AlFr₃H₆ (Fm3̄m, No. 225) was studied in r²SCAN with spin–orbit coupling, where its SOC-corrected r2SCAN band gap equals 2.57 eV.

NbAg₂KBr₈ (P1̄, No. 2) was studied in r²SCAN with spin–orbit coupling, where its SOC-corrected r2SCAN band gap equals 0.39 eV.

OsCs₃N₃ (P6₃/m, No. 176) was studied in r²SCAN with spin–orbit coupling, where its SOC-corrected r2SCAN band gap equals 2.55 eV.

Within r²SCAN with spin–orbit coupling, C11H18N2O3S2 (P-1) is found to have a SOC-corrected r2SCAN band gap of 3.28 eV.

Within r²SCAN with spin–orbit coupling, K2ThO3 (C2/m) is found to have a SOC-corrected r2SCAN band gap of 4.18 eV.

Within r²SCAN with spin–orbit coupling, Ba2CuO2F (R-3m) is found to have a SOC-corrected r2SCAN band gap of 2.52 eV.

Within r²SCAN with spin–orbit coupling, C7H12N2O6 (P21) is found to have a SOC-corrected r2SCAN band gap of 2.82 eV.

Within r²SCAN with spin–orbit coupling, Cs3VF8 (P63mc) is found to have a SOC-corrected r2SCAN band gap of 0.52 eV.

RhAlO₃ (P6₃/mmc, No. 194) was studied in r²SCAN with spin–orbit coupling, where its SOC-corrected r2SCAN band gap equals 2.22 eV.

Within r²SCAN with spin–orbit coupling, CsMgZn3As2P (Pmm2) is found to have a SOC-corrected r2SCAN band gap of 0.48 eV.

C₁₀H₁₀CdCl₂N₂S₂ (C2/c, No. 15) was studied in r²SCAN with spin–orbit coupling, where its SOC-corrected r2SCAN band gap equals 2.61 eV.

Within r²SCAN with spin–orbit coupling, C₁₁H₁₁FO₂ (P2₁, No. 4) is found to have a SOC-corrected r2SCAN band gap of 3.79 eV.